DFT results

At the DFT-r2SCAN level, LiTi3CN3 (Pm-3m) shows a volume of 9.3 A^3/atom.
According to DFT-HSE06, LaTiSbO6 (P312, #149) has a static dielectric constant ε_0 of 21.2.
According to DFT-r2SCAN, the hafnium gold boride Hf2AuB3 (Cmcm, #63) has a G-modulus of 163 GPa and a Young's modulus E of 394 GPa.
At the DFT-r2SCAN level, La3N4H3 (R3m) shows a G-modulus of 29 GPa and a Young's modulus E of 79 GPa.
According to DFT-HSE06, the thallium copper gallium oxide TlCuGaO4 (P21/m, #11) has a calculated smallest direct band-gap energy E_g,dir of 1.37 eV.
At the r2SCAN+D4 level, the lutetium carbide Lu3C (P-3m1, #164) (remark: the magnetic order is undecided) shows a largest atom-resolved magnetic moment of 0.35 μ_B, a magnetisation μ_0M of 0.08 T, a Fermi-level spin polarization magnitude of 1 % and a ferromagnetic stabilization energy relative to the lowest competing magnetic order of 0.0 meV per magnetic atom.
According to DFT-r2SCAN, GdIn3Ga8ClF35 (P1, #1) has a G-modulus of 32 GPa and a Young's modulus E of 70 GPa.
At the DD-r2SCANH level, AlSiCN (Pmn21, #31) shows a calculated energy gap of 2.92 eV.
According to r2SCAN+rVV10, with faces that a learned potential relaxed and DFT didn't, the sodium tin arsenide NaSn2As2 (R-3m, #166) (face: (0 0 1)) has a formation energy of a 5 nm nanoparticle from MLIP-relaxed slabs (no DFT relaxation) of -0.200 eV per atom.
According to DFT-r2SCAN, CrTi3O8 (Pmmm) has a formation energy of -3.02 eV per atom.
At the DFT-r2SCAN level, CdScTeS (I4/mmm, #139) shows a volume of 29.0 A^3/atom.
According to r2SCAN, with the LDA for the positron, B2 rhodium aluminide has a defect-free positron lifetime τ_bulk of 104 ps.
At the r2SCAN+U level, La24V7BO48 (Pm, #6) shows a G-modulus of 43 GPa and a Young's modulus E of 116 GPa.
At the DFT-r2SCAN level, Rb2Sr2GeNb2O10 (P4/mmm, #123) shows an elongation of the crystal's equilibrium form of 1, a percentage area of the main crystallographic form in the equilibrium habit of 74 % and an area-averaged γ of the equilibrium crystal shape (ECS) of 0.34 J m⁻².
At the DFT-r2SCAN level, the iron gallium boride Fe2GaB2 (Cmmm, #65) shows a calculated energy gap of 0.00 eV.
According to G0W0 with spin-orbit coupling, ZnAl6As4Se4 (Pm, #6) has a calculated energy gap of 2.90 eV.
According to DFT-r2SCAN, a niobium indium carbide MAX phase(0001) slab (P63/mmc, #194) has an adsorption energy of intact H2O (r²SCAN) of -0.76 eV.
According to DFT-r2SCAN, Cu2SiO3 (Pnma) has a volume of 11.9 A^3/atom.
At the DFT-r2SCAN level, TaSi4N7 (P63mc, #186) shows a total magnetic moment per atom of 0.00 Bohr magnetons per atom.
According to DFT-r2SCAN, an InRh12Sb10Se13(101) slab (P1, #1) (remark: on the InSb2Se3 side of (101), next to In and Rh) has an E_FS(H2 dissociation, adjacent fragments, r²SCAN) of -0.73 eV.
According to DFT-r2SCAN, the (213) surface plane of FeCo2Ga4 intermetallic (I4/mmm, #139) has a surface energy per unit area of 1.52 J m⁻².
According to DFT-HSE06, the francium rubidium sulfide FrRbS (Pnma, #62) has a calculated smallest direct band-gap energy E_g,dir of 2.82 eV and a calculated SOC-corrected band gap of 2.80 eV.
At the DFT-PBEsol level, the molybdenum technetium silicide Mo2TcSi (P42/n, #86) shows a volume of 14.4 A^3/atom.
According to r2SCAN+rVV10, Li2MgC3 (P-4n2) has a total magnetic moment per atom of 0.00 Bohr magnetons per atom.